[GW (G0W0@HSE06)] Al1 Ga2 P2 Sb1 [Cm], +2% equibiaxial strain in (100), other strain components zero: theoretical E_gap = 1.74 eV
[DFT-HSE06] rhombohedral potassium iodate: theoretical E_gap = 3.92 eV [experiment: KIO3 (P1): optical gap 4.02 eV (single crystal, 298 K, optical absorption edge)]
[DD-r2SCANH] Cl4 Cs1 Mg1 Rb1 [I4mm]: theoretical E_gap = 8.37 eV
[DFT (LDA)] Be1 S2 Zn1 [Pmc2_1]: theoretical E_gap = 3.04 eV
[DFT (LDA)] Ag1 Hg2 In1 S4 [I-42m], +1% [001] uniaxial strain: theoretical E_gap = 0.00 eV
[DFT-HSE06] scandium aluminate (ScAlO3) [R-3c]: theoretical E_gap = 5.78 eV
[DFT-HSE06] Ge1 N2 Si1 [Pmn2_1]: theoretical E_gap = 2.38 eV
[BLYP] Co1 Mn3 Ni4 [P4/mmm], +0.8% [110] uniaxial strain (remark: not the ground state): theoretical E_gap = 0.00 eV
[HISS] In1 Ir2 Sc1 [Fm-3m]: theoretical E_gap = 0.00 eV
[LDA+U] Fe2 S4 Sr1 [I4/m], lattice parameters set to BaFe2S4 values: theoretical E_gap = 1.43 eV
[DFT-r2SCAN] Cl4 O1 Os1 Tl1 [C2/m], biaxial ε_∥ = +3%, (100) plane: theoretical E_gap = 0.00 eV
[HSE12s+SOC] Al2 Cu1 I1 Se3 [Cm], P = 2 GPa: theoretical E_gap = 2.57 eV